Computed values

DFT-r2SCAN predicts that RbMnVBr6 [P312, no. 149] has a largest spin moment on one atom of 4.563 μB. DFT (LDA) gives the (110) Ti6C5 surface [C2/m, no. 12] (4.4 Å thin film) a work function of 3.1 eV. HSE06+D3 gives a two-dimensional structure of HfZrS3Se [C2/m, no. 12] (1L nanosheet) a computed smallest direct gap of 1.676 eV. MVS predicts that Nb3Cu2 [I4/mmm, no. 139] has a computed band gap of 0.0 eV. r2SCAN+SOC predicts that the (010) Hf2ZrRhAu2Al3 surface [Amm2, no. 38] (5.8 Å thin film) (remark: doubtful: it includes the strain energy of another functional's geometry) has a surface energy of 2.1 J/m2. PET-MAD-S 1.6 (machine-learned potential) gives a Pb atom occupying an In lattice site (Pb(In)) in MgSc2In [Cmcm, no. 63] (1 out of 12) a substitution energy of 0.1 eV. DFT-r2SCAN gives a two-dimensional structure of In2ZrI6 [R-3, no. 148] (2L) an ionization potential of 5.7 eV. PBEsol+SOC predicts that the (100) surface of MgMnSi [P4/nmm] (3.8 Å film) has a density of states within about 0.2 eV of the Fermi level of 0.785 states/eV per atom, a largest spin moment on one atom of 2.734 μB and a largest orbital moment on one atom, in size of 0.021 μB. DFT-r2SCAN gives YMn3Al3GaO12 [R-3, no. 148] (remark: not the ground state) a magnetic moment of 0.6 μB/atom. DFT-PBEsol gives a neutral Mn vacancy in TaMnRuGa [F-43m] (32-atom cell, from the pure elements) a formation energy of 0.8 eV. DFT-r2SCAN gives a Nb atom occupying a Zr lattice site (Nb(Zr)) in Mg2ZrTiN4 [P2/m, no. 10] (1 out of 4) a computed widest gap near the Fermi level of 0.848 eV and a computed gap between filled and empty levels of 0.000 eV. rVV10 gives a Te atom occupying a Ni lattice site (Te(Ni)) in O1-nickel dioxide (1 out of 9) (remark: doubtful: the moment doesn't fit the electron count, so bands are partly filled on this k-mesh) a net spin moment of the cell of 1.215 μB and a largest spin moment on one atom of 0.138 μB. r2SCAN+D3(BJ)-ATM predicts that MgCd5Te6 [Cm, no. 8] has a computed band gap of 1.5 eV. DFT-PBEsol predicts that the (11-20) surface of YLuO3 [R3c] (11.4 Å film) has a computed band gap of 3.3 eV. PBEsol+DMFT gives YRhCd4 [F-43m, no. 216] a computed band gap of 0.0 eV. DFT-HSE06 predicts that a (001) slab of Y6Ru5Ag (parent-cubic {110} orientation, with a thickness of about 7 Å) has a density of states within about 0.2 eV of the Fermi level of 0.646 states/eV per atom. HISS+SOC predicts that the (001) gallium niobate surface [P2/c, no. 13] (7.4 Å thin film) has an electron affinity of 3.4 eV. r2SCAN+SOC predicts that a neutral Y interstitial in Y3Zn2Al3 [Cmcm] (48-atom cell, from the pure elements) (remark: doubtful: it includes the strain energy of another functional's geometry) has a formation energy of 2.0 eV. revTPSS gives a neutral Al vacancy (V(Al)) in MgLaCoAl2 [P4/mmm, no. 123] (30-atom supercell, elemental reference states) (remark: doubtful: it includes the strain energy of another functional's geometry) a formation energy of 3.0 eV. SOGGA predicts that Ba3Mg6Cu2AgIn3 [Fmm2, no. 42] (remark: doubtful: it includes the strain energy of another functional's geometry) has a formation energy of -0.2 eV/atom. DFT-PBEsol predicts that Ge substituting for Bi (next to 2 S and 4 Te) in a sheet of Bi2Sb4S4Te5 (1 in 4) (remark: doubtful) has a net spin moment of the cell of 0.305 μB and a largest spin moment on one atom of 0.038 μB. HISS gives the (11-20) LiBa2CuP2 surface [P-6m2, no. 187] (4.3 Å thin film) a computed band gap of 1.2 eV. EAM (force field) gives the (100) Zr6AuAg surface [I4/mmm, no. 139] (9.0 Å thin film) a surface energy of 1.3 J/m2. DFT-r2SCAN gives a neutral Zn vacancy (V(Zn)) (site 4 of 4) in HgZn4S4Se [Cm, no. 8] (30-atom supercell, elemental reference states) a formation energy of 4.3 eV.